| Crystal | Space group | Case | Method | Bulk modulus K [GPa] | measured |
|---|---|---|---|---|---|
| tetragonal Ta3HfC4 | I4/mmm | - | PBEsol | 322 | - |
| Nb3ZrN4 | P-6m2 | - | PBEsol | 320 | - |
| tetragonal molybdenum dihydride (MoH2) | I4/mmm | fixed TiH2 cell | r2SCAN | 215 | - |
| tetragonal TiSiC2 | P-4m2 | - | LDA | 201 | - |
| antifluorite lithium telluride | - | - | PBEsol | 27 | - |
| tetragonal ordered AlP0.5As0.5 | P-4m2 | biaxially strained by +1% in the (001) plane | PBEsol | 76 | - |
| cubic cesium iodide (CsI) | Fm-3m | - | revTPSS | 8 | CsI (CsCl structure, Pm-3m): bulk modulus 12.8 GPa (298 K, adiabatic) |
| B2 RuGa | Pm-3m | - | r2SCAN | 227 | - |
| Mg3ZnO4 | P4/mmm | -1.6% biaxial strain in the (001) plane | PBEsol | 179 | - |
| cubic ordered Rb0.75K0.25I | Pm-3m | - | PET-OMAD-S (machine-learned potential) | 11 | - |
| trigonal CaMg2SbAs | P-3m1 | superlattice period 2 + 2 | PET-OMAD-S (machine-learned potential) | 44 | - |
| delta′-LiAl3 | - | - | PET-OMat-S (machine-learned potential) | 57 | - |
| trigonal ordered In0.5Al0.5P | P3m1 | - | PBEsol | 76 | - |
| trigonal ordered Hg0.5Zn0.5S | P3m1 | - | PBE | 57 | - |
| tetragonal WMoC | I-4m2 | - | PBEsol | 318 | - |
| TaNbSi | P3m1 | - | PBEsol | 171 | - |